DFT results

amorphous In-Ga-Zn oxide (In:Ga:Zn = 1:3:2), Zn atom (bonded to 4 O; to 5 O without the defect; 2.04 Å from the defect) at an O vacancy (charge 0; the missing O was bonded to 1 Ga and 3 Zn; nearest metals Zn at 1.4 Å, Ga at 1.6 Å, Zn at 2.0 Å, Zn at 2.0 Å and Ga at 3.1 Å) by r²SCAN (remark: not checked against measurements; a learned potential made the glass; with the core hole its sign may differ) => Zn 1s binding energy shift in the initial-state approximation, relative to the Zn mean in the pristine film 0.26 eV, initial-state ΔBE(Zn 1s) vs. the same atom without the defect 0.78 eV
amorphous InGaZnO4 of low density (4.75 g/cm³), O atom (bonded to 1 In and 3 Zn; 3.11 Å from the defect) at an O vacancy holding two H (charge +2; as one H on metal and a hydroxyl; the missing O was bonded to 1 Ga and 2 Zn; nearest metals Ga at 1.8 Å, Zn at 2.5 Å, Zn at 2.8 Å, In at 3.1 Å and Ga at 3.7 Å) by r²SCAN (remark: not checked against measurements; a learned potential made the glass; without the cell's charged background, about 0.2 eV higher per unit of positive charge; with the core hole its sign may differ) => O 1s binding energy shift in the initial-state approximation, relative to the O mean in the pristine film 0.67 eV, initial-state ΔBE(O 1s) vs. the same atom without the defect 0.64 eV
amorphous 4:1:1 indium-gallium-zinc oxide, O atom (bonded to 2 In and 1 Ga at 1.85 to 2.14 Å), pristine structure from quench run 2 by r²SCAN (remark: such values missed their lab check; a learned potential made the glass) => NQCC C_Q for ¹⁷O 4.85 MHz, quadrupolar asymmetry 0.71
gaseous HfCp2Me2, name: bis(cyclopentadienyl)dimethylhafnium by binary-encounter-Bethe (BEB) theory on Hartree-Fock orbitals with an ωB97M-V threshold (remark: not checked against measurements; its ionization threshold is unsure; Hartree-Fock's electronic state may differ from DFT's) => maximum total electron ionization cross section σ_max 31.6 Å², electron kinetic energy at the ionisation cross-section peak (E_peak) 72 eV
gaseous CHF2I⁺, doublet, cation of: difluoroiodomethane by ωB97X-D3(BJ) => Hirshfeld charge of the carbon atom 0.23 e, Hirshfeld charge of the hydrogen atom 0.12 e, charge on each fluorine atom by Hirshfeld partitioning 0.01 e, Hirshfeld charge of the iodine atom 0.63 e, Hirshfeld N_α − N_β for the C atom 0.00, Hirshfeld N_α − N_β for the H atom 0.00
rutile-phase TiO2 containing 2 Al in place of Ti and 1 vacant O site per 8 formula units, lowest-energy configuration found, (101) film strained 50% of the way to the RuO2 lattice, space group P1, ideal rutile axes by PBEsol on r²SCAN+rVV10 geometries (remark: not checked against measurements) => a-axis Born effective charge averaged over the O atoms -2.56 e, mean oxygen dynamical effective charge along the b axis -2.53 e, mean O Born charge Z* parallel to the c axis -3.02 e
alpha-aluminium trifluoride (R-3c), Zn_i, under the most favourable growth conditions for the dopant, Δμ_Zn = 0 eV relative to the elemental phase by r²SCAN with HSE06 band edges (remark: a lower state may be missing; an unsure finite-size correction; not checked against measurements) => defect formation energy of the +2 charge state for E_F at the valence band edge -8.68 eV, ΔH_f (E_F = E_VBM + E_g/2) 1.84 eV
aqueous cleavage of the Si-O bond of Si(OSiH3)2(SiH3)-OSiH3 (a cluster model of silicon's native oxide) by water (helped by H3PO4), with 3 extra water molecules treated explicitly, 1 mol L⁻¹ etchant, direct pathway involving no adduct by ωB97M-V/SMD//B3LYP-D4 (remark: this method missed its lab check) => E_elec(RC) rel. to isolated reactants -33.1 kJ mol⁻¹, electronic energy of the transition state relative to the separated reactants (Si-O forms, Si-O breaks and 3 H transfers) 27.5 kJ/mol, electronic energy of the product complex relative to the isolated reactants -36.1 kJ mol⁻¹